DFT results

Calculations on MoO2Cl2 adsorbed on a full inhibitor layer of acetylacetone (enol) (bound by Hacac + OH* → C5H7O2* + H2O; 3.3 per nm²), less one molecule per cell, on amorphous HfO2 with 6.7 OH per nm² (1.19 nm² cell, gas at 10 Pa) with transition-state theory on HSE06-D3(BJ)//r²SCAN+rVV10 (remark: not checked against measurements; one patch of a glass that a learned potential made; with estimated vibrations) yield a log10 of the equilibrium fractional coverage by the intact molecule, ignoring reactions (400 °C) of -3.6.
Calculations on TiCl4 adsorbed on methyl-terminated amorphous SiO2 with residual OH (2.8 Si-CH3 and 1.4 OH per nm²), a model of SiOCH (1.45 nm² cell) with HSE06-D3(BJ)//r²SCAN+rVV10 (remark: not checked against measurements; one patch of a glass that a learned potential made; the slab may have a lower form) yield a molecular adsorption energy (negative if bound) of -0.70 eV.
Calculations on the dissociative (e,2e) reaction of gas-phase SiH3(OCH2CF3) leading to neutral SiH2(OCH2CF3) and the H⁺ ion with ωB97M-V//ωB97X-D3(BJ) (remark: not checked against measurements) yield a thermochemical threshold energy at 0 K of 17.40 eV.
With DFT (r2SCAN), we obtain for wurtzite-type GaN with scandium substituted on 20.8% of the cation sites (stress-free, one quasi-random Ga38Sc10N48 cell) (remark: not checked against measurements) an electromechanical coupling kt² of 4.7 %.
With optB88-vdW//rev-vdW-DF2, we obtain for the reaction SiHOC(CH3)(CHC(CH3)(O))* → SiOC(CH3)(CHC(CH3)(O))* + H* on Si-terminated CoSi2(111) (remark: not checked against measurements) a reaction energy (each species adsorbed separately) of 0.33 eV.
With HISS, we obtain for missing oxygen atom in amorphous In-Ga-Zn oxide with In, Ga and Zn in the atomic ratio 5:1:6 (162-atom sample no. 3, Fermi level at the conduction band minimum, against ½O2) (remark: a learned potential made the glass; not checked against measurements) a formation energy at the most stable site (charge +2) of 2.61 eV and a formation energy at the most stable site (charge 0) of 2.83 eV.
Calculations on an In atom (bonded to 6 O; to 5 O without the defect; 3.78 Å from the defect) at an O vacancy (charge 0; the missing O was bonded to 1 In, 1 Ga and 2 Zn; nearest metals Ga at 1.7 Å, Zn at 1.8 Å, Zn at 1.9 Å, In at 2.6 Å and Ga at 3.3 Å) in amorphous oxide with a metal composition of In:Ga:Zn = 3:1:2 with DFT (r2SCAN) (remark: not checked against measurements; a learned potential made the glass; with the core hole its sign may differ) yield an initial-state In 1s binding-energy shift (relative to its element's mean in the defect-free film) of 0.10 eV and an initial-state In 1s binding-energy shift (relative to the same atom without the defect) of -0.20 eV.
With r²SCAN+rVV10, we obtain for Mg-Ta co-doped wurtzite AlN with 25% Mg and 12.5% Ta on the cation sites ((0001) film at -1% biaxial strain, one quasi-random Al30Mg12Ta6N48 cell) a mean Born effective charge of Al (perpendicular to c) of 2.63 e, a mean Born effective charge of Al (along c) of 2.71 e, a mean Born effective charge of Ta (perpendicular to c) of 3.78 e, a mean Born effective charge of Ta (along c) of 4.42 e, a mean Born effective charge of Mg (perpendicular to c) of 1.82 e and a mean Born effective charge of Mg (along c) of 2.02 e.
Calculations on an In atom (neighbours O at 2.04, 2.13, 2.19 and 2.38 Å; H at 1.73 Å; nearest metal Zn at 3.15 Å; 1.73 Å from the defect) at interstitial H (charge -1; as H on metal; nearest metals In at 1.7 Å, In at 2.2 Å, Zn at 2.3 Å, Zn at 3.4 Å and In at 3.5 Å) in amorphous oxide with a metal composition of In:Ga:Zn = 10:1:1 with LAK ΔSCF on r²SCAN geometries (remark: not checked against measurements; a learned potential made the glass; usually not the lowest form at this charge; includes a lasting rearrangement of the glass; without the cell's charged background, about 0.2 eV higher per unit of positive charge) yield a core-level In 3d binding-energy shift (relative to its element's mean in the defect-free film) of 0.20 eV.
With r²SCAN-D4//ωB97X-D3(BJ), we obtain for the gas-phase ion-pair dissociation e⁻ + GaHF → GaH⁺ + F⁻ + e⁻ (remark: not checked against measurements) a thermochemical threshold energy at 0 K of 9.31 eV.
Calculations on an O atom (bonded to H and C; donating an H bond to O) of intact adsorbed EtCOOH on amorphous Al2O3 bearing 7.2 OH groups per square nanometer (coverage 0.90 per nm²) with r²SCAN ΔSCF on r²SCAN+rVV10 geometries (remark: not checked against measurements; one small patch, and a learned potential made the glass; the surface is metastable, as it has a lower form) yield a core-level O 1s binding-energy shift (relative to O bonded to H and C in gaseous EtCOOH) of -0.95 eV, an initial-state part of the O 1s shift (relative to O bonded to H and C in gaseous EtCOOH) of 0.35 eV and a final-state (screening) part of the O 1s shift (relative to O bonded to H and C in gaseous EtCOOH) of -1.30 eV.
Calculations on gaseous AgCl(CO) (name: carbonylchlorosilver) with ωB97M-V//ωB97X-D3(BJ) yield a change in the cation's energy on relaxing from the neutral's geometry of -0.15 eV and a change in the anion's energy on relaxing from the neutral's geometry of -0.36 eV.
Calculations on one Sc atom on free-standing pristine monolayer GaS with rev-vdW-DF2 on r²SCAN+rVV10 geometries (remark: the same calculation in r2SCAN+rVV10 missed its lab check; a lower state that displaces an atom of the sheet isn't counted) yield a binding energy (at its deepest site, against the free atom, positive if bound) of 2.68 eV.
With vdW-DF2, we obtain for MoF6 over W(110) half covered by a (2×1) O adlayer in threefold hollows (coverage 0.88 per nm², reacted: split into MoF5 (on O and W) and F (on W), 1 Mo-F bond opened) (remark: not checked against measurements; other products may be lower) a reactive adsorption energy from the gas (negative if exothermic) of -1.60 eV.
With DLPNO-CCSD(T)/CBS//B3LYP-D4 plus ωB97M-V/SMD solvation, we obtain for the aqueous-phase reaction between H2O and SiF(OH)2(CH2SiH3) forming SiH3(CH3) and SiF(OH)3 (undissociated molecules at 1 mol/L in pure water, no explicit solvent) (remark: checked against only a few measurements) a Gibbs energy of reaction at 25 °C of -92.0 kJ/mol.
With ωB97X-D3(BJ), we obtain for the homogeneous gas reaction in which SiH2Cl2 and SiH2I2 swap ligands to yield SiHCl2I and SiH3I a Si-H distance (reacting bond in the first reactant) of 1.47 Å, a Si-H Mayer bond order (reacting bond in the first reactant) of 0.94, a Hirshfeld charge on the Si in the first reactant of 0.35 e, a Si-I distance (reacting bond in the second reactant) of 2.41 Å, a Si-I Mayer bond order (reacting bond in the second reactant) of 1.18 and a Hirshfeld charge on the Si in the second reactant of 0.24 e.